Simulation summary

According to MS1, C18H4I4N4S4 (space group P-1) has a hole effective mass mh* harmonically averaged over directions of 4.274 mₑ. According to mTASK, Ag2CdHg3Ga2S8 (space group P1) (at 8 GPa) has a calculated Eg of 1.9 eV.